First-principles data

r²SCAN+D3(BJ) run on Pd3TeS3Se2 (Cm) finished: Pd-site bond length averaged over the 6 nearest neighbours = 2.496 Å